Calculated properties

Calculations on a Cl atom (bonded to Si; 3.8 Å above the adsorbate-free surface's top heavy atom) of intact adsorbed SiCl4 on bare m-ZrO2(-111) surface (coverage 0.75 per nm²) with r2SCAN ΔSCF on r2SCAN+rVV10 geometries (remark: not checked against measurements; at best metastable, as a reacted form is lower) yield a Cl 2p3/2 binding energy minus that of Cl bonded to Si in gaseous SiCl4 of -3.09 eV, an initial-state contribution to the Cl 2p3/2 core-level shift relative to Cl bonded to Si in gas-phase SiCl4 of -1.83 eV and an electronic relaxation part of the chlorine 2p3/2 XPS shift, referenced to Cl attached to Si in SiCl4 vapour of -1.26 eV.
With DFT (PBEsol), we obtain for C-doped CaTiO3 perovskite (1 C replacing Ti per 8 f.u.) (stress-free, space group P1) (remark: not checked against measurements) a minimum Γ-point optical phonon wavenumber (40-atom cell, without LO/TO splitting) of 83 cm^-1 and a highest optical phonon frequency at q = 0 (40-atom cell, no non-analytical correction) of 1436 cm^-1.
With r2SCAN with semicore states, we obtain for an O atom (bonded to 3 Ga at 1.81 to 1.94 Å) in amorphous gallium-zinc oxide (2:1 Ga:Zn) (defect-free, quenched sample 4) (remark: such values missed their lab check; a learned potential made the glass) a ¹⁷O C_Q of 5.78 MHz.
Calculations on Li migration by the vacancy mechanism in RhAl (Pm-3m) (on Rh's site, paired with a vacancy of Rh) with PBEsol on r2SCAN geometries (remark: the same calculation in r2SCAN missed its lab check; an upper bound) yield a Q at fixed vacancy concentration of 3.45 eV.
With HSE06 hybrid DFT, we obtain for a germanium vacancy (V_Ge) in the vicinity of the Ge(001)-HfO2 interface (3.2 Å into the Ge from interface 1, the upper (001) face of Ge against HfO2, at a site bonded to 4 Ge) (remark: one site in one model) a net spin magnetic moment in charge state +1 of 1 μB, a nearest Ge–Ge spacing across the vacancy for q = +1 of 3.34 Å and a Hirshfeld spin moment of the Ge atom carrying the most spin, charge state +1 of 0.20 μB.
With r2SCAN-D4//ωB97X-D3(BJ), we obtain for the reaction of MoO(NH2)3Cl with NH3 to form MoO(NH2)4 and HCl in the gas phase (remark: the same calculation in ωB97M-V missed its lab check on transition metals' reaction enthalpies) an enthalpy change of the reaction at 298 K of 97.4 kJ mol⁻¹.
Calculations on a surface Pt atom (bonded to 3 Pt, and to 2 C and Al of the adsorbate; 1.8 Å above the adsorbate-free surface's top heavy atom) beside the adsorbed product of the step AlMe2* → AlMe* + Me* (earlier: AlMe3 monomer dissociates at its bond to Me) on adsorbate-free Pt (111) facet (coverage 0.94 per nm²) with r2SCAN+rVV10 (remark: one Me had left the Al atom beforehand, which the equation doesn't show; the program warned about the relaxation's electronic state; the product may have lower forms) yield a lower end of the Pt–Pt bond-length range of 2.57 Å, a d_max(Pt–Pt) of 2.97 Å, a shortest Pt(surface)–C(adsorbate) bond length of 2.04 Å, a longest Pt–C bond length to the adsorbate of 2.05 Å and a d(Pt–Al_ads) of 2.39 Å.
With r2SCAN on HSE06 geometries, we obtain for the complex formed by Zn on the In site and Ti on the In site in bixbyite In2O3 (Ia-3) (charge +1, spin 1/2, on the In site with 6 O at a mean 2.19 Å and the In site with 6 O at a mean 2.19 Å, about C1 symmetry, nucleus: In with 6 O at 2.15 to 2.19 Å, 2.16 Å from the atom with the most spin) (remark: a lower, rearranged state exists; the isotropic part lacks core polarization) an isotropic hyperfine coupling constant a_iso for ¹¹⁵In of -119 MHz and an anisotropic ¹¹⁵In hyperfine interaction constant b (A∥ = a + 2b) of -3.33 MHz.
Calculations on a C atom (in CO; bonded to O, and to Co of the surface) of the adsorbed product of the step CCTBA → CO* + C11H10Co2O5* (CCTBA dissociates at its Co-C bond) on adsorbate-free Co (0001) facet (coverage 1.19 per nm²) with PBEsol ΔSCF on r2SCAN+rVV10 geometries (remark: its lab check passed, but had no case like this; the product may have lower forms) yield a BE(C 1s) relative to the Fermi edge with single-line experimental calibration of 285.77 eV.
Calculations on the complex formed by vanadium on the Si site and Al on the Si site in 4H-SiC (P63mc) (4H polytype, charge -1, spin 1/2, on the hexagonal site of Si and the quasi-cubic site of Si, about Cs symmetry, nucleus: V with 4 C at 1.92 to 1.98 Å, part of the defect and with the most spin) with r2SCAN on HSE06 geometries (remark: transition-metal guests' couplings missed their lab check; the orbital term is left out, and may be large) yield a ⁵¹V isotropic HFCC of -14.6 MHz and a b(⁵¹V) (A∥ = a + 2b) of -81.3 MHz.
With r2SCAN meta-GGA, we obtain for an NbOI2-type monolayer of NbOCl2 (at -2% biaxial strain, relaxed from a polar start) (remark: the same calculation in r2SCAN+rVV10 missed its lab check) a polar displacement of the metal atoms along the metal–oxygen chains of 0.047 Å.
Calculations on the reaction N-H* + AlBr3 → N-AlBr2* + HBr (first ligand exchange) on AlN(10-10), outermost Al atoms each bonded to one NH2, outermost N atoms each bonded to one H (0.93 nm² cell) with HSE06-D3(BJ)//r2SCAN+rVV10 (remark: r2SCAN+rVV10 missed its lab check on barriers) yield an activation barrier, largest rise from a minimum to a saddle of 0.62 eV and a reverse reaction barrier, largest minimum-to-saddle-point rise of 0.69 eV.